Simulation summary

amorphous HfO2 with 6.7 OH per nm², surface Hf atom (bonded to 6 O, and to O of the adsorbate; 3.2 Å below the adsorbate-free surface's top heavy atom) beside intact adsorbed AlMe2(OiPr), coverage 0.84 per nm² | PBEsol ΔSCF on r²SCAN+rVV10 geometries (remark: its lab check passed, but had no case like this; one small patch, and a learned potential made the glass; less sure for a transition metal in a compound) | Hf 4f7/2 CLS relative to the substrate component: 0.29 eV
OH-terminated α-cristobalite SiO2(101) bearing 4.9 single Si–OH groups per square nanometer, Hf atom (in C4H15HfN2O3Si; bonded to 3 O and N, and to 2 O of the surface) of the adsorbed product of the step Hf-O-H* + SiH(NMe2)3 → Hf-O-SiH(NMe2)2* + HNMe2 (earlier: HfCl4 binds at O-H and loses Cl as HCl, then H2O replaces the grafted group's Cl with OH, releasing HCl (three times)), surface coverage 0.61 nm⁻² | HSE06 ΔSCF on r²SCAN+rVV10 geometries (remark: not checked against measurements; the product may have lower forms; less sure for a transition metal in a compound) | Hf 4f7/2 binding energy shift relative to Hf bonded to 4 Cl in gas-phase HfCl4: -1.70 eV